DFT results

Task: estimate the HSE06 on r²SCAN geometries result for an O atom (bonded to 1 In, 1 Ga and 1 Zn; 3.31 Å from the defect) at interstitial H (charge -1; as a hydroxyl; nearest metals Ga at 2.4 Å, In at 2.5 Å, Zn at 2.6 Å, In at 2.7 Å and Zn at 2.7 Å) in amorphous InGaZnO4 generated with a cooling rate of 270 K/ps (remark: such values missed their lab check; a learned potential made the glass; it may ionize in a larger cell; metals trap two of the electrons, and in HSE06 such forms are almost never as stable as charge +1; includes a lasting rearrangement of the glass).
Answer: C_Q (e²qQ/h) of ¹⁷O 5.45 MHz